DFT results

IrRh₂P₃I₅Cl [Cm, monoclinic] was studied in DFT (LDA), where its alloy formation enthalpy from the P31m parent compounds Rh₃P₃I₅Cl and Ir₃P₃I₅Cl equals -2.039 meV atom⁻¹.